Computed values

Within PBEsol, InAlPBi (space group #160) ((0001)-plane biaxial strain: -3%) is found to have a strain normal to the (0001) plane of 1.847 %.
HgZnS2 (space group P63mc) (+2.4% uniaxial strain along [11-20], other dimensions held) was studied in WC (remark: without LO-TO splitting), where its highest zone-center phonon frequency equals 329 cm-1.
SnSi7C8 (space group #156) (shear strain of +2.25% between the [11-20] and [0001] directions) was studied in PBE, where its mean distance to the nearest neighbour equals 1.905 Å, its shortest distance from C to its first shell of neighbours equals 1.856 Å and its longest distance from C to its first shell of neighbours equals 2.058 Å.
Within WC, Cs4PdNiBi4 (space group #12) is found to have a formation energy of -0.4 eV/atom.
VMoN2 (space group #164) (P-3m1 ordering, 12% unlike pairs) was studied in PBE, where its density of states within about 0.4 eV of the Fermi level equals 0.388 states/eV per atom.
Within MACE-MPA-0 (machine-learned potential), FePtNi2 (space group #99) is found to have a volume of 13 Å³/atom.
Ruddlesden–Popper Sr3Co2O5Cl2 ((001)-plane biaxial strain: +1%) was studied in PBEsol, where its strain normal to the (001) plane equals -1.356 %.
Within PBEsol, NbTa3P4 (space group #6) (+1.2% uniaxial strain parallel to [100]) is found to have a volume of 16 Å³/atom.
Within r2SCAN, a two-dimensional crystal of cadmium chloride is found to have a mean in-plane Young's modulus of the sheet of 28.26 N/m.
V2Mo2O11 (space group #166) was studied in r2SCAN+D3(BJ)-ATM (remark: doubtful), where its hole mass (harmonic mean over directions) equals 2.075 m_e.
NaLaTi2O6 (space group P4/mmm) (at 9 GPa) was studied in SCAN, where its computed smallest direct gap equals 2.709 eV.
Within PBEsol, InSb (space group Pmmn) (-3% uniaxial strain along [010]) (remark: doubtful) is found to have a mean Fermi velocity of 10.74 10⁵ m/s.
CdSnSeTe (space group #156) was studied in r2SCAN, where its lowest optical phonon at the zone centre (negative if imaginary) equals 45.30 cm⁻¹.
NiCuAl2 (space group #123) was studied in PBEsol, where its density of states within about 0.2 eV of the Fermi level equals 0.231 states/eV per atom and its mean Fermi velocity equals 8.868 10⁵ m/s.
Within PBEsol, Bi2AuCuS4 (space group Pm) (+1.5% biaxial strain in the (001) plane) is found to have a lattice constant a of 6.481 Å, a lattice constant b of 4.061 Å, a lattice constant c of 6.870 Å, a density of 7.409 g/cm³, a mean distance to the nearest neighbour of 2.463 Å and a shortest distance from Bi to its first shell of neighbours of 2.737 Å.
Within PBEsol, InSc2BN4 (space group #8) ((010)-plane biaxial strain: +1.5%) is found to have a lattice constant a of 11.57 Å, a lattice constant b of 3.376 Å, a lattice constant c of 5.823 Å, a density of 4.512 g/cm³, a mean distance to the nearest neighbour of 1.836 Å and a shortest distance from Sc to its first shell of neighbours of 2.016 Å.
Within optB88-vdW, NiCoSi2 (space group #123) (remark: doubtful: it includes the strain energy of another functional's geometry) is found to have a formation energy of -0.2 eV/atom.
Mn2Cu3 (space group C2/m) (+1% biaxial strain in the (001) plane) was studied in PBEsol, where its lattice constant a equals 8.605 Å, its lattice constant b equals 2.635 Å, its lattice constant c equals 6.259 Å, its density equals 8.296 g/cm³, its mean distance to the nearest neighbour equals 2.528 Å and its shortest distance from Cu to its first shell of neighbours equals 2.518 Å.
Within LDA, W2Ni3Co3 (space group Amm2) (on the lattice of W2Rh3Co3) is found to have a net magnetic moment of 0.0 μB/atom.
Within LDA, NaLiTa2S6 (space group #155) (remark: doubtful: it includes the strain energy of another functional's geometry) is found to have a formation energy of -1.1 eV/atom.
GeSc2Se2Te2 (space group I-4m2) was studied in HSEsol, where its computed smallest direct gap equals 0.941 eV.
SnSi2O6 (space group #21) was studied in vdW-DF-cx, where its computed smallest direct gap equals 3.064 eV.
YSc3AlN5 (space group #8) ((010)-plane biaxial strain: +1%) was studied in PBEsol, where its strain normal to the (010) plane equals -0.640 %.
ZrTiS4 (space group #164) ((0001)-plane biaxial strain: +2%) was studied in PBE+D3(BJ) (remark: without LO-TO splitting), where its highest zone-center phonon frequency equals 352 cm-1.